formula & system & functional & remark & result \\
\hline
α-cristobalite SiO2(101) with 4.9 Q³ silanols per nm² & inhibitor layer of (dimethylamino)trimethylsilane (bound by SiMe3(NMe2) + H* → SiC3H9* + C2H7N), 1.63 nm² surface unit cell & optB88-vdW//r2SCAN+rVV10 & r2SCAN+rVV10 missed its lab check on layers' densities and losses & ΔE_rxn per added molecule, 0 → 0.6 nm⁻² -1.08 eV; ΔE_rxn per added molecule, 0.6 → 1.2 nm⁻² -1.11 eV; ΔE_rxn per added molecule, 1.2 → 1.8 nm⁻² -1.05 eV; ΔE_rxn per added molecule, 1.8 → 2.5 nm⁻² -1.07 eV; ΔE_rxn per added molecule, 2.5 → 3.1 nm⁻² -0.30 eV \\
bare Cu(100) surface & ordered monolayer of the thiol C8H18S (R-SH → RS* + ½ H2, R = octyl) & optB88-vdW on rev-vdW-DF2 geometries & not checked against measurements; without the metal adatoms that real thiolates bind; a small difference, which magnifies errors & reaction energy per additional molecule as coverage goes from 3.94 to 4.51 nm⁻² (negative if favourable) -1.8 eV; reaction energy per additional molecule as coverage goes from 4.51 to 5.26 nm⁻² (negative if favourable) -2.1 eV \\